a single Al adatom on Zn(0001) by r²SCAN+rVV10 → distance to the nearest Zn atom (at the easiest hop's saddle) 2.60 Å, height above the clean surface's outermost atom (at the easiest hop's saddle) 2.11 Å, Bader charge (at the easiest hop's saddle) 0.43 e, magnitude of its Hirshfeld spin moment (at the easiest hop's saddle) 0.00 μB